Simulation summary

With DFT-r2SCAN, we obtain for Ta (Im-3m) (under a constant hydrostatic pressure of 8 GPa, in tension along [100], other stresses relaxed, stress and strain counted from the hydrostatic state) an interatomic distance for the most elongated Ta–Ta neighbor pair under 12.5% tensile strain of 3.670 Å, an interatomic distance for the most elongated Ta–Ta neighbor pair under 15% tensile strain of 3.752 Å, an interatomic distance for the most elongated Ta–Ta neighbor pair under 16.5% tensile strain of 3.801 Å, an interatomic distance for the most elongated Ta–Ta neighbor pair under 17.5% tensile strain of 3.833 Å, an interatomic distance for the most elongated Ta–Ta neighbor pair under 18.1% tensile strain of 3.853 Å and an interatomic distance for the most elongated Ta–Ta neighbor pair under 18.8% tensile strain of 3.874 Å.